Calculated properties

Q: What does G0W0@ωB97X-D3(BJ)//ωB97X-D3(BJ) give for gaseous SiOBr2 (name: dibromooxosilicon) (remark: not checked against measurements)?
A: The IE of occupied level 10, numbered from the top with degenerate levels merged is 25.4 eV, the IE of occupied level 11, numbered from the top with degenerate levels merged is 25.9 eV and the IE of occupied level 12, numbered from the top with degenerate levels merged is 29.0 eV.